Simulation summary

rMS-RPBEl predicts that InAl₃As₂P₂ (P3m1) has an energy of formation of -0.5 eV/atom.
HSE06+D3(BJ) predicts that BiSbTe (C2/m) (1 GPa) has a lowest optical phonon at the zone centre (negative if imaginary) of -26.08 cm⁻¹.
mBEEF predicts that CaZr2Ir2 (I4/mmm) has a volume of 22 Å³/atom.
rVV10 predicts that PtF₂Br₂ (Cmmm) has a shear modulus (Hill average) of 17.26 GPa, a Young's modulus (Hill average) of 44.22 GPa and a Poisson's ratio (Hill average) of 0.281.
HSE06 hybrid DFT gives Ga₃AlN₃As (Pm) a volume of 14 Å³/atom.
EAM (force field) predicts that MgCuAl (Imma) has a lowest optical phonon at the zone centre (negative if imaginary) of 40.79 cm⁻¹.
MACE-MPA-0 (machine-learned potential) predicts that NbW₆ (R3̄m) has a bulk modulus of 352 GPa.
DFT (PBEsol) gives Ga₆AlP₃As₄ (R3m) an elastic constant C13 of 36.43 GPa, an elastic constant C33 of 155.8 GPa, an elastic constant C44 of 40.74 GPa, a Poisson's ratio (Hill average) of 0.246, a Vickers hardness (empirical estimate) of 6.987 GPa and a longitudinal speed of sound in a polycrystal of 5.463 km/s.